DFT results

Calculations on Nb3S in Pm-3n with HSE yield a mean atomic volume of 16 Å3/atom.

Calculations on Be1 S4 Zn3 in P-43m with GGA-PBEsol yield a heat of formation of -0.9 eV/atom.

With r²SCAN, we obtain for orthorhombic-I hafnium(IV) oxide in Pbca ([001]–[010] shear strain: +3%) an avg. NN distance rNN of 2.064 Å, a minimum first-shell distance around Hf of 2.023 Å and a first-shell Hf bond distance (max.) of 2.217 Å.

With LC-ωPBE, we obtain for ordered K0.5Na0.5SrCl3 in R3 a computed band gap of 12.0 eV.

With PBEsol+DMFT, we obtain for Fe1 Ga1 in Pm-3m a largest long-lived d-shell local moment in the paramagnetic state of 0.737 μ_B, a largest unscreened (instantaneous) d-shell local moment of 1.838 μ_B and a quasiparticle mass renormalization of 1.881.

With r²SCAN, we obtain for Hg1 Mg5 S4 Se2 in P3m1 a mean atomic volume of 24 Å3/atom.

Calculations on Mo1 Ni1 Ru2 in P4/mmm (+1.6% [100] uniaxial strain) with MS2 yield a density of states N(E) averaged over approximately EF ± 0.2 eV of 0.566 states/eV per atom and a mean Fermi velocity ⟨vF⟩ of 5.116 10⁵ m/s.

Calculations on Cd5 Sc4 Ti1 in P4/mmm with r²SCAN yield a density of states N(E) averaged over approximately EF ± 0.2 eV of 0.779 states/eV per atom, an electron spin polarization in an energy window around EF of 3.24 % and a largest single-site spin moment (m_max) of 1.145 μ_B.

Calculations on trinickel carbide in P6322 (biaxially strained by +0.75% in the (10-10) plane) with GGA-PBEsol yield a density of states N(E) averaged over approximately EF ± 0.2 eV of 0.648 states/eV per atom, a strain-induced change in total energy of 0.993 meV per atom and a mean in-plane stress (negative in compression) of 2.209 GPa.

With DFT-LDA, we obtain for Al6Se5S in P3m1 (-3% biaxial strain in the (0001) plane) a CBM effective mass of 0.53 mₑ.

With PET-MAD-S 1.6 (machine-learned potential), we obtain for As1 Ga6 P5 in C222 (remark: without LO-TO splitting) a highest-frequency Γ mode without LO–TO splitting of 365 1/cm.

With GGA-PBEsol, we obtain for Gd1 Pt1 Si1 in I41md a lattice constant a of 4.086 Å, a c lattice constant of 14.32 Å, a crystal density of 10.56 g cm⁻³ and an avg. NN distance rNN of 2.616 Å.

With GGA-PBEsol, we obtain for ordered BaI1.5Br0.5 in P-3m1 a mean atomic volume of 38 Å3/atom.

With PBEsol+DMFT, we obtain for IrCo4Ni2 in R3m (-1% biaxial strain in the (0001) plane) a largest long-lived d-shell local moment in the paramagnetic state of 0.948 μ_B, a largest unscreened (instantaneous) d-shell local moment of 1.667 μ_B and a quasiparticle mass renormalization of 2.276.

With GGA-PBEsol, we obtain for MnSb4Se7 in C2/m (spins up-up-down) an avg. NN distance rNN of 2.689 Å.

With GFN1-xTB (tight binding), we obtain for Nb8 Pt1 in Fmmm (remark: without LO-TO splitting) a highest-frequency Γ mode without LO–TO splitting of 174 1/cm.

Calculations on Gd1 Mg2 Pd1 in I4/mmm with HSE yield a magnetic moment of 0.0 Bohr magnetons per atom.

Calculations on Hg1 Pb1 Sn2 Te4 in Cmmm with PET-MAD-S 1.6 (machine-learned potential) (remark: without LO-TO splitting) yield a highest-frequency Γ mode without LO–TO splitting of 114 1/cm.

With vdW-DF-cx, we obtain for CaCoCu4O6 in Pmm2 a density of states N(E) averaged over approximately EF ± 0.4 eV of 0.569 states/eV per atom, an electron spin polarization in an energy window around EF of -23.81 % and a largest single-site spin moment (m_max) of 2.293 μ_B.

Calculations on C6 Ge3 Nb1 Ta2 in P3m1 with MACE-MPA-0 (machine-learned potential) yield a heat of formation of 0.2 eV/atom.

With GGA-PBEsol, we obtain for Be1 Cd1 Mg1 S4 Zn1 in I-4 a directional harmonic mean hole mass ⟨1/mh*⟩⁻¹ of 0.489 mₑ.

With AM05, we obtain for Bi1 Ga2 O5 in C2/c a density of states N(E) averaged over approximately EF ± 0.4 eV of 0.283 states/eV per atom.

Calculations on Ag1 Au3 Ba2 Mg2 Zn2 in C2 with MACE-MPA-0 (machine-learned potential) yield a VRH shear modulus G of 13.20 GPa, a VRH Young's modulus of 35.93 GPa, a Poisson's ratio (Hill) of 0.361, a longitudinal sound velocity vl (polycrystalline) of 2.792 km/s, a polycrystalline shear wave velocity of 1.302 km/s and an elastic-constant Debye temperature TD of 150.1 K.

With r2SCAN+rVV10, we obtain for RuRhAl in Cmcm (on the lattice of RuCoAl) a computed band gap of 0.0 eV.

Calculations on Pt1 S3 Se1 V1 in Pm (in the SnPtS3Se lattice) with r2SCAN+rVV10 yield a n(193 nm) of 1.320 and an absorption index k at 193 nm of 1.286.

Calculations on Bi2 Cl8 Mg3 S2 in C2/m with r2SCAN+D3(BJ) yield a mean atomic volume of 24 Å3/atom.

With GGA-PBEsol, we obtain for Hg3ZnS4 in Amm2 (Imm2 order) a mean atomic volume of 24 Å3/atom.

With rVV10, we obtain for CH3N3O2S in P-1 (at 1.5 GPa) (remark: without LO-TO splitting) a highest-frequency Γ mode without LO–TO splitting of 3107 1/cm.

Calculations on ordered In0.5Al0.5P0.5As0.5 in Pmm2 (+3% [001] uniaxial strain) with HSE06@PBE yield a computed direct gap Eg,dir of 1.677 eV.

Calculations on Cs2 H5 In1 in P4/mmm (+2% [110] uniaxial strain) with MACE-MPA-0 (machine-learned potential) yield a strain-induced change in total energy of 0.440 meV per atom and a longitudinal stress in uniaxial tension (+) or compression (−) of 0.310 GPa.

Calculations on Ba1 Bi1 Li1 in P63/mmc ([0001]–[1-100] shear strain: +1.8%) with r²SCAN (remark: doubtful) yield a CBM effective mass of 0.36 mₑ.

With PBEsol+D3(BJ), we obtain for C1 F1 N1 in Pmmn (at 1.5 GPa) a directional harmonic mean hole mass ⟨1/mh*⟩⁻¹ of 1.596 mₑ.